First-principles data

Formula & Symmetry & Case & Method & Result \\
\hline
CdI2-type SiS2 & P-3m1 & Ge substituting for Si, 1 in 9 & r²SCAN+D3(BJ) & cell length a 3.290 Å; unit cell dimension c 5.855 Å; doped-site bond distance d$_{avg}$, averaged over the 6 nearest neighbours 2.372 Å; volume change per atom 1.039 % \\
CdZn2S3 & P63mc & Mg substituting for Zn (site 2 of 2), 1 in 16 & r²SCAN & cell length a 3.917 Å; unit cell dimension c 19.46 Å; doped-site bond distance d$_{avg}$, averaged over the 4 nearest neighbours 2.442 Å; volume change per atom 0.645 % \\
rhombohedral Al$_{2}$B$_{3}$P$_{4}$As & #160 & Si on the P site (next to 3 B), 1 out of 16 & r²SCAN & cell length a 3.479 Å; unit cell dimension c 44.23 Å; doped-site bond distance d$_{avg}$, averaged over the 3 nearest neighbours 2.104 Å; volume change per atom -0.241 % \\
monoclinic Ba$_{2}$PtPd & #11 & - & r²SCAN & cell length a 6.229 Å; unit cell dimension b 4.678 Å; ρ$_{calc}$ 7.977 g/cm³; average distance from each atom to its closest neighbor 3.055 Å; β (conventional cell) 110.7 degrees; minimum interatomic distance 2.852 Å \\